compound	symmetry	system	lab value	method	remark	result
Ni$_2$H	R$\bar{3}$m	+0.5% uniaxial strain along [0001]	-	LDA	-	density of states within about 0.2 eV of the Fermi energy 1.182 states/eV per atom; average v$_F$ 2.126 10⁵ m/s; spin polarization near E$_F$ -43.17 %; max. atomic spin moment m$_s$ 0.185 μB
WSTe	R3m	-0.5% biaxial strain in the (0001) plane	-	r2SCAN+rVV10	-	atomic volume 21 Å³/atom
ZrCoN$_2$	R$\bar{3}$m	-	-	PBE	not the ground state	density of states within about 0.2 eV of the Fermi energy 0.600 states/eV per atom; average v$_F$ 2.787 10⁵ m/s; spin polarization near E$_F$ 92.08 %; max. atomic spin moment m$_s$ 0.862 μB
MgCd$_2$SeTe$_2$	P3m1	-	-	r2SCAN	-	calculated direct band gap 0.981 eV
CdHgZnTe$_3$	P3m1	+1.6% uniaxial strain along [11-20]	-	PBE	-	mean lateral strain ε$_{lat}$ -0.514 %
Au	Fm-3m	-	bulk modulus 173.2 GPa (300 K)	PBEsol	-	incompressibility 177 GPa
cobalt aluminide (CoAl)	P2$_1$3	-	-	PBEsol	-	magnetization M 0.0 μB/atom
Ag$_4$C$_2$N$_3$F$_3$	P$\bar{6}$2m	-	-	vdW-DF2	doubtful: it relaxed to a cell whose proportions differ from the given one's by over 8%	E$_f$ 0.2 eV atom⁻¹